Computed values

- VSiSb in P4/nmm: r²SCAN lattice constant a 3.542 Å, lattice constant c 7.806 Å, density 6.808 g/cm³, mean distance to the nearest neighbour 2.598 Å, shortest distance between two atoms 2.505 Å